Calculated properties

formula & symmetry & system & theory & remark & result \\
\hline
amorphous multicomponent oxide with In, Ga and Zn cations in a mole ratio of 1:3:6 & - & In atom (bonded to 5 O; 3.73 Å from the defect) at an O vacancy with one H 4.0 Å away (charge -1; as H on metal; the missing O was bonded to 2 Ga and 2 Zn; the metals nearest to the vacant site are Ga at 1.3 Å, Zn at 1.8 Å, Zn at 2.0 Å, Zn at 3.1 Å and Ga at 3.6 Å) & r²SCAN & not checked against measurements; a learned potential made the glass; metals trap two of the electrons, and in HSE06 such forms are almost never as stable as charge +1; includes a lasting rearrangement of the glass; without the cell's charged background, about 0.2 eV higher per unit of positive charge; with the core hole its sign may differ & ΔE_B(In 1s, initial state) with respect to the pristine-film In average 0.15 eV; initial-state In 1s core-level shift (CLS) from the same atom's binding energy in the pristine structure 0.10 eV \\
gas-phase dissociative electron attachment e⁻ + MoMeCl5 → MoCl5 + CH3⁻ & - & - & CCSD(T)//ωB97X-D3(BJ) & not checked against measurements; some of this molecule's thresholds have a large triples correction & 0 K thermochemical threshold energy 0.51 eV \\
amorphous In-Ga-Zn oxide (In:Ga:Zn = 5:1:3) & - & O atom (bonded to 2 In and 1 Zn; 3.85 Å from the defect) at an O vacancy holding one H (charge -1; as H on metal; the missing O was bonded to 4 In; nearest metals In at 1.8 Å, In at 1.9 Å, In at 2.1 Å, In at 2.8 Å and Ga at 3.7 Å) & r²SCAN & such values missed their lab check; a learned potential made the glass; it may ionize in a larger cell; metals trap two of the electrons, and in HSE06 such forms are almost never as stable as charge +1 & ¹⁷O C_Q 3.01 MHz; quadrupolar asymmetry 0.56 \\
baddeleyite-type hafnium(IV) oxide & - & nearest-neighbor In_{Hf}–Zr_{Hf} pair, charge 0, spin 1/2, about C1 symmetry, nucleus: O with 3 Hf at 2.09 to 2.15 Å and 1 O at 2.33 Å, 2.33 Å from the atom with the most spin & HSE06 & - & ¹⁷O Fermi contact term -46.3 MHz; uniaxial hyperfine constant b of the oxygen-17 nucleus (A∥ = a + 2b) -48.7 MHz; ¹⁷O quadrupole coupling constant -4.52 MHz; η_EFG 0.31; Voronoi spin population of the atom 0.296 electrons; site-projected net spin of s character (PAW sphere) 0.008 electrons \\
amorphous ternary oxide containing indium and gallium in a mole ratio of 1 to 5 & - & O atom (neighbours Ga at 1.80 Å (which has 4 O), Ga at 1.85 Å (5 O), Ga at 1.93 Å (5 O)), no defects, quench #1, broadening = 1 eV, energy calibrated to expt. ZnO peak & r2SCAN with a full core hole & not checked against measurements; a learned potential made the glass & O K-edge XANES peak height (absolute cross section, peak 1 of 3) 1.18 Mb; σ_peak (O K-edge, 2nd of 3 peaks) 0.92 Mb; O K-edge XANES intensity at the top of peak 3 of 3 (as a cross section) 0.91 Mb \\
moly disilicide & I4/mmm & freestanding nanowire (growth direction [110], diameter 2 nm), wire stoichiometry Mo36Si70, 106 atoms in the 1D unit cell, temperature 300 K, axial current flow & r²SCAN & not checked against measurements; magnetic here, unlike the bulk, perhaps spuriously; functionals differ widely on its moments; its moments gain little, and may vanish with more k-points; the k-mesh may miscount a channel & G_ball 8.32 G₀; Sharvin conductance per unit cross section G_Sh/A 0.206 ×10¹⁵ S/m²; ballistic conductance per unit area normalised by its bulk value 1.83; σ/σ_bulk (same constant τ) 1.04; ratio of majority-spin to total ballistic conductance 54 % \\
(101) surface of α-cristobalite SiO2 with 4.9 Q³ silanols per nm² & - & reaction La-O-H* + ZnEt2 → La-O-ZnEt* + C2H6 (next cycle's ligand exchange; following O-H* + LaCp3 → O-La(C5H5)2* + CpH and then O-La(C5H5)2* + H2O → O-La(C5H5)(OH)* + CpH and then O-La(C5H5)(OH)* + H2O → O-La(OH)2* + CpH; the grafted La is bonded to two O and two OH of the surface), simulation cell of area 1.63 nm² & r2SCAN+rVV10 & not checked against measurements; the starting surface has a lower form & net energy change from isolated reactants to isolated products -2.36 eV; reaction energy ΔE_r before product desorption, referenced to the separated reactants -2.64 eV; energy required to desorb the gaseous product 0.28 eV \\
amorphous ternary oxide containing indium and zinc in a mole ratio of 1 to 2 & - & Zn atom (bonded to 4 O; 2.85 Å from the defect) at an O vacancy holding one H (charge +1; as H on metal; the missing O was bonded to 2 In and 2 Zn; nearest metals Zn at 1.9 Å, In at 2.0 Å, Zn at 2.3 Å, In at 2.4 Å and Zn at 3.3 Å) & HSE06 on r2SCAN geometries & such values missed their lab check; a learned potential made the glass & C_Q (e²qQ/h) of ⁶⁷Zn 29.9 MHz \\
wurtzite GaN & P63mc & Mg on Ga's site next to Zn on Ga's site, charge -1, spin 1/2, about C1 symmetry, nucleus: Ga with 4 N at 1.93 to 1.95 Å, 3.64 Å from the atom with the most spin & PBEsol on HSE06 geometries & - & ⁶⁹Ga quadrupolar coupling constant C_Q -5.79 MHz; Voronoi spin population of the atom -0.001 electrons \\
amorphous ternary oxide containing indium and zinc in a mole ratio of 2 to 1 & - & O atom (bonded to 3 In and 1 Zn at 2.10 to 2.27 Å), defect-free, melt-quenched sample 6 & LAK on r2SCAN geometries & such values missed their lab check; a learned potential made the glass & ¹⁷O C_Q 1.85 MHz \\
MgZnO2 (Pmc2₁) containing 6.6×10²⁰ cm⁻³ Ga dopants on Zn sites (Ga occupancy of 3.12% of the Zn sites) & - & ordered alloy, neutral dopants in a periodic supercell, undoped r2SCAN lattice parameters, without SOC & LAK on r2SCAN geometries & not checked against measurements & electron–dopant scattering potential (rms matrix element × cell volume) for states 0.56 Å⁻¹ apart and 0.78 eV from the band edge 93 eV Å³ \\
4H-carborundum & P63mc & nearest-neighbor Si_{C}–O_{i} pair, at the h site of C, total magnetic moment 1 μ_B for q = -1 and 0 μ_B for q = -2 & DD-r2SCAN & one charge is never the lowest (negative U) & charge-state transition level (−/2−) referenced to the VBM 2.50 eV; charge-state transition level (−/2−) under the CBM 1.01 eV \\
the reaction MoH2Cp2(g) + 2/3 CH3OH(g) → Mo(s) + 10/3 CH3CCH(g) + 2/3 HCHO(g) & - & - & rev-vdW-DF2 & this method missed its lab check, putting depositions too far uphill & ΔE_rxn (electronic) 5.10 eV; ΔG_rxn (200 °C, each gas at 1 bar) 2.71 eV; ΔG_rxn (300 °C, each gas at 1 bar) 2.24 eV; ΔG_rxn (400 °C, each gas at 1 bar) 1.78 eV \\
Rh(111) slab, initially bare, with Cl surface coverage of 5.4 atoms per square nanometre & - & removal of one surface atom as Rh(g), cell area 0.75 nm² & RPBE//r2SCAN+rVV10 & not checked against measurements; an upper bound; r2SCAN+rVV10's magnetism here may be an artefact & ΔE_rem (minimum over sites found, any ligands supplied by the surface) 5.50 eV \\
Ga2O3 in the amorphous state & - & O atom (bonded to 3 Ga; 2.07 Å from the defect) at an O vacancy (charge +2; the missing O was bonded to 4 Ga; nearest metals Ga at 2.1 Å, Ga at 2.2 Å, Ga at 2.3 Å, Ga at 2.5 Å and Ga at 3.4 Å) & r²SCAN & such values missed their lab check; a learned potential made the glass & ¹⁷O C_Q 4.82 MHz; quadrupolar asymmetry 0.30 \\
amorphous multicomponent oxide with In, Ga and Zn cations in a mole ratio of 3:2:1 & - & 11 O atoms (those within 4 Å of the defect) at an O vacancy (charge +2; the missing O was bonded to 1 In, 1 Ga and 1 Zn; nearest metals Ga at 2.2 Å, In at 2.5 Å, Zn at 2.6 Å, In at 3.1 Å and Ga at 3.5 Å) & r²SCAN & not checked against measurements; a learned potential made the glass; without the cell's charged background, about 0.2 eV higher per unit of positive charge & average O 1s XPS binding-energy shift (initial-state approximation, referenced to the same atoms without the defect) 0.30 eV \\